tetragonal Hf3 Se2 in I4/mmm was studied in rVV10, where its average DOS within approximately ±0.2 eV of the Fermi level equals 0.333 states/eV per atom, its Hill-averaged shear modulus G_H equals 44.13 GPa, its polycrystalline Young's modulus (Hill) equals 107.5 GPa, its C11 equals 177.9 GPa, its C12 equals 89.91 GPa and its C13 equals 26.84 GPa.

rhombohedral H2 Te1 Zr1 in R-3m was studied in DFT-HSE06, where its calculated direct band gap equals 0.776 eV.

trigonal Ga2 P1 Sb1 in P3m1 (-1% uniaxial deformation along [1-100]) was studied in DFT-r2SCAN, where its average DOS within approximately ±0.2 eV of the Fermi level equals 0.023 states/eV per atom, its strain energy equals 0.818 meV per atom and its uniaxial stress σ (positive in tension) equals -1.092 GPa.

Within r2SCAN+SOC, CdPbGePAs in P1 is found to have a calculated bandgap of 0.0 eV.

triclinic Br2 Hf1 Se2 in P-1 was studied in DFT (LDA), where its m_h* (harmonic average over directions) equals 1.075 m_e.

Within DFT-PBEsol, CsLiZnF6 in P312 is found to have a lowest zone-center optical phonon frequency (negative if imaginary) of 61.24 cm⁻¹.

tetragonal Cs2 Hg1 Se4 Si1 in I-4 was studied in DFT-r2SCAN (remark: doubtful), where its m_h* (harmonic average over directions) equals 1.833 m_e.

Within DFT-r2SCAN, monoclinic Cu1 Nb1 O3 in C2/m (+3% biaxial strain parallel to (100)) (remark: doubtful) is found to have a static relative permittivity of 18.

Fe2Co4AlGaC2 in I4/mmm was studied in DFT-r2SCAN (remark: doubtful: the cell and its end members may not have kept one structure), where its E_mix (ref. FeCo2AlC and FeCo2GaC, both P4/mmm) equals 1.261 meV per atom.

CsRbLi2Zn2O4 in C222 (+2% uniaxial strain along [001], other dimensions held) was studied in MACE-MPA-0 (machine-learned potential), where its strain energy equals 1.825 meV per atom and its uniaxial stress σ (positive in tension) equals 1.868 GPa.

YIn2AlN4 in Pm was studied in SevenNet-l3i5 (machine-learned potential), where its lowest zone-center optical phonon frequency (negative if imaginary) equals 90.85 cm⁻¹.

InAl2N3 in P3m1 (-3% uniaxial strain along [0001]) was studied in DFT-r2SCAN, where its average lateral strain equals 0.677 %.